Simulation summary

RPBE run on ZrTiS2 (P4mm), (110) surface, 4.9 Å film finished: electron work function = 3.2 eV
GFN1-xTB (tight binding) run on W2Mo2SSe7 (P3m1, no. 156), neutral antisite sulfur on the tungsten sublattice (next to 3 S and 3 Se), cell size N_atoms = 36 (remark: doubtful: it relaxed to a cell whose proportions differ from the given one's by over 8%) finished: calculated gap between the highest occupied and lowest unoccupied levels = 0.091 eV
PBE+D3(BJ) run on epsilon-InSe (P-6m2, no. 187) (remark: doubtful: the gap is so narrow that the bands may be inverted) finished: electron effective mass = 0.06 m0; vs experimental value: InSe (phase not stated): electron mass = 0.143 m_e
r2SCAN+D3(BJ) run on MoRe3S4Te4 (R3m, no. 160) (remark: doubtful) finished: density of states within about 0.4 eV of the Fermi energy = 0.252 states/eV per atom
DFT (PBEsol) run on Ba3SnO5 (I4/mcm, no. 140) finished: single-crystal elastic constant C44 = 44.48 GPa, highest Gamma-point phonon wavenumber of the calculated cell = 681.8 cm⁻¹
DFT (PBE) run on FeCoMnNi(110) surface (P4mm, no. 99), t_film = 4.1 Å finished: density of states within about 0.2 eV of the Fermi energy = 0.681 states/eV per atom, degree of spin polarisation around EF = -35.37 %, highest spin moment of any atom = 3.509 Bohr magnetons
RPBE+D3 run on Al3P2As(11-20) surface (P3m1, no. 156), t_film = 3.9 Å finished: VBM depth below vacuum = 5.8 eV
PBEsol+D3 run on GaAlS3(100) surface (C2/m, no. 12), t_film = 15.1 Å finished: VBM depth below vacuum = 6.3 eV
DFT-LDA run on In3GaTeSe3 (P3m1), Si substituting for Ga, 1 in 4 (remark: doubtful) finished: total magnetization of the cell = 0.201 Bohr magnetons, highest spin moment of any atom = 0.014 Bohr magnetons
DFT (PBEsol) run on HfZrO4 (Pban), Y substituting for Zr, 1 in 4 finished: lattice parameter a = 5.112 Å, lattice constant b = 5.151 Å, lattice parameter c = 5.094 Å, average distance from the dopant site to its 8 nearest neighbors = 2.318 Å, relative change in volume per atom = 2.121 %
r2SCAN meta-GGA run on TiTaC2 (R-3m) finished: density of states within about 0.4 eV of the Fermi energy = 0.264 states/eV per atom
DFT (PBEsol) run on Y6AlGaC2 (Fm-3m), neutral Y vacancy, 30-atom cell, from the pure elements finished: defect formation enthalpy ΔHf = 3.9 eV
rVV10 run on α-SnO, substitutional fluorine impurity at the oxygen site, 1 in every 16 substituted finished: energy of substitution = -0.1 eV
r2SCAN meta-GGA run on HfZrN2(010) surface (C2/m, no. 12), t_film = 6.4 Å finished: density of states within about 0.2 eV of the Fermi energy = 0.506 states/eV per atom
DFT (PBE) run on CoRuSi4 (P4/mmm) finished: density of states within about 0.4 eV of the Fermi energy = 0.432 states/eV per atom, highest Gamma-point phonon wavenumber of the calculated cell = 415.6 cm⁻¹
r2SCAN+D4 run on ZnSe (P4/nmm) finished: single-crystal elastic constant C44 = 14.84 GPa
SevenNet-l3i5 (machine-learned potential) run on FeB-type HfSi(100) surface (Pnma, no. 62), t_film = 3.4 Å finished: γ_surf = 2.1 J/m2
DFT (PBE) run on TaSnSe4, free-standing 2D crystal finished: electron work function = 5.2 eV
DFT (PBE) run on Sc4AlInN6(010) surface (Pmmn, no. 59), t_film = 9.4 Å finished: calculated lowest direct band-gap energy E_dir = 1.173 eV
DFT (PBE) run on GaAl4As4Sb(11-20) surface (R3m, no. 160), t_film = 8.2 Å finished: electron affinity (EA) = 4.2 eV
DFT-LDA run on CdFe2O4 (I4_1/amd, no. 141), substitutional platinum impurity at the iron site, 1 in every 8 substituted (remark: doubtful: the moment doesn't fit the electron count, so bands are partly filled on this k-mesh) finished: total magnetization of the cell = 4.871 Bohr magnetons, highest spin moment of any atom = 3.707 Bohr magnetons
DFT (PBEsol) run on clinoenstatite-type MgGeO3(001) surface, t_film = 7.6 Å finished: mean nearest-neighbour distance = 1.802 Å, slab thickness between the outermost nuclei = 6.454 Å, shortest interatomic distance = 1.709 Å
DFT (PBE) run on Ge3Hf3N8 (P-6, no. 174), substitutional aluminum impurity at the germanium site, 1 in every 6 substituted finished: energy of substitution = -1.2 eV
HSE06@PBE run on Mg2Cl3Br (P3m1, no. 156), neutral chlorine monovacancy (site 3 of 3), cell size N_atoms = 24 finished: calculated largest eigenvalue gap in the neighborhood of the Fermi level = 2.652 eV, calculated gap between the highest occupied and lowest unoccupied levels = 1.001 eV, total magnetization of the cell = 1 Bohr magnetons, highest spin moment of any atom = 0.033 Bohr magnetons
PBE+D3(BJ) run on W4S3Se5 (P3m1, no. 156), substitutional bromine impurity at the sulfur site (site 2 of 3), 1 in every 9 substituted finished: lattice parameter a = 3.235 Å, lattice parameter c = 25.18 Å, average distance from the dopant site to its 3 nearest neighbors = 2.634 Å, relative change in volume per atom = 0.661 %
DFT-LDA run on YInSc4N6 (Cmmm) (remark: doubtful: the gap is so narrow that the bands may be inverted) finished: electron effective mass = 0.25 m0
PET-OMat-S (machine-learned potential) run on D022 VNi3 (I4/mmm), neutral Ni-on-V antisite, 36-atom cell, Ni-rich finished: defect formation enthalpy ΔHf = 0.0 eV
EAM (force field) run on Fe3Co3Pd2PtNi3 (Pm, no. 6) finished: VRH shear modulus G = 51.13 GPa, E_VRH = 138.5 GPa, highest Gamma-point phonon wavenumber of the calculated cell = 291.8 cm⁻¹, Poisson's ratio (Voigt–Reuss–Hill average) = 0.354, polycrystalline longitudinal sound velocity = 4.619 km s⁻¹, speed of sound (shear waves, polycrystal) = 2.194 km s⁻¹
SevenNet-0 (machine-learned potential) run on TaNb3O8 (Cmmm, no. 65), substitutional nitrogen impurity at the oxygen site (site 2 of 3), 1 in every 16 substituted finished: energy of substitution = 2.2 eV
r2SCAN meta-GGA run on Si7C (P-1) finished: lattice parameter a = 3.647 Å, lattice constant b = 6.369 Å, lattice parameter c = 12.14 Å
DFT (PBE) run on ZnSiN2 (R3m), (11-20) surface, 6.1 Å film finished: calculated lowest direct band-gap energy E_dir = 1.449 eV
PBE+D3(BJ) run on NiClI (R3m, no. 160), free-standing 2D crystal, thickness 1 layer finished: energy of cleavage = 0.3 J/m2